- Ga7P3As3Sb [R3m]: GGA-PBEsol (remark: doubtful: it relaxed to a cell whose proportions differ from the given one's by over 8%) computed energy separation between the highest filled and lowest empty states 0.000 eV
- InSbGeTe4 [R3m], sheet, 2 layers: DFT-LDA (remark: doubtful) E_vac − E_CBM 5.37 eV
- tetragonal SnV8 (101) [I4/mmm], 8.6-Å-thick slab: GGA-PBEsol surface energy σ 2.42 J m⁻²
- trigonal InSiTe3 [P-31m], Sn_In, 1-in-6 replacement: PET-MAD-S 1.6+D3(BJ) (machine-learned potential) substitutional energy 0.52 eV
- hexagonal PdPt2La3Mg3 (10-10) [P-62m], 13.2-Å-thick slab: HSE computed electronic band gap 0.00 eV
- tetragonal Co2B (dicobalt boride) [I4/mcm], Ta_Co, 1-in-16 replacement: MGGAC density of states N(E) averaged over approximately EF ± 0.4 eV 0.546 states/eV per atom, spin polarisation of the electronic states near the Fermi level -35.92 %, net spin magnetization integrated over the cell 18.49 Bohr magnetons, maximum spin magnetic moment on a single atom 1.669 Bohr magnetons
- Rb2AgVSe4 [Fddd], (100) surface, 4.4 Å film: r²SCAN IP 4.12 eV
- tetragonal PbInZn4Hf6 [I4/mmm]: vdW-DF2 E_form -0.01 eV per atom
- tetragonal Ra2TeF2 [I4/mmm], Sb_Te, 1-in-5 replacement: HSEsol (remark: doubtful: the run may have ended in a false, metastable or unconverged electronic or spin state) computed widest band gap in the vicinity of the Fermi level 2.284 eV
- rhombohedral Ca2NH (calcium nitride hydride) [R-3m], (11-20)-oriented surface, 7.1-Å-thick slab: BEEF-vdW (remark: doubtful: it includes the strain energy of another functional's geometry) surface energy σ 1.14 J m⁻²
- TaNb2Ru5 [Pbam], (100) surface, 8.1 Å film: r²SCAN E_vac − EF 4.20 eV
- orthorhombic Zn3CdSe2Te2 [Amm2], Sb_Te (next to 2 Cd and 2 Zn), 1-in-8 replacement: r2SCAN+D3(BJ) net spin magnetization integrated over the cell 0.998 Bohr magnetons, maximum spin magnetic moment on a single atom 0.244 Bohr magnetons
- YMoN3 [C2/c]: GGA-PBEsol median optical transition energy E_med 4.719 eV
- cubic In2Y6O [Fm-3m], O_i^0, 36-site supercell: HSEsol density of states N(E) averaged over approximately EF ± 0.4 eV 0.705 states/eV per atom
- monoclinic LaKGeSe4 [P21], Br_Se (site 4 of 4), 1-in-16 replacement: r2SCAN+rVV10+SOC (remark: doubtful: it includes the strain energy of another functional's geometry) substitutional energy 0.36 eV
- tetragonal PtWNb6 [I4/mmm]: HSE density of states N(E) averaged over approximately EF ± 0.2 eV 0.581 states/eV per atom
- tetragonal CuLa2LiO2S2 [P-4m2], V_La^0, 32-site supercell: DSH computed energy separation between the highest filled and lowest empty states 0.000 eV, net spin magnetization integrated over the cell 3 Bohr magnetons, maximum spin magnetic moment on a single atom 0.799 Bohr magnetons
- Li2NbF6 [P-31m], (10-11) surface, 12.5 Å film: DFT-LDA density of states N(E) averaged over approximately EF ± 0.2 eV 1.260 states/eV per atom
- UO2F2 (uranyl fluoride), Se_F in a sheet, 1-in-14 replacement: r²SCAN net spin magnetization integrated over the cell 1 Bohr magnetons, maximum spin magnetic moment on a single atom 0.623 Bohr magnetons
- Y3Rh2PdIn3 [P-62m]: r²SCAN volume per atom 21.4 Å³ per atom
- tetragonal Pd9Fe2Mg [P4/mmm], Pd_Mg^0, 48-site supercell: r²SCAN density of states N(E) averaged over approximately EF ± 0.4 eV 0.737 states/eV per atom, spin polarisation of the electronic states near the Fermi level -32.10 %, net spin magnetization integrated over the cell 36.61 Bohr magnetons, maximum spin magnetic moment on a single atom 3.557 Bohr magnetons
- trigonal ZrLiCsF6 (11-20) [P312], 5.5-Å-thick slab: BEEF-vdW IP 9.26 eV
- tetragonal ZnPdNbTi [P4mm], Pd_Nb^0, relative to the pure elements, supercell of 32 atoms: r²SCAN ΔEf -0.37 eV
- tetragonal Ir6FeW [P4/mmm], Ir_Fe^0, relative to the pure elements, supercell of 32 atoms: HSE (remark: doubtful: it includes the strain energy of another functional's geometry) ΔEf 1.40 eV